Within r²SCAN, RhV2Nb (No. 40) is found to have a volume of 14.7 Å³/atom. Within r²SCAN+rVV10, (NH4)2C4O4 (C2/m) is found to have a hole mass (along a) of 4.2 m_e, a hole mass (along b) of 29 m_e and a hole mass (normal to the ab plane) of 47 m_e.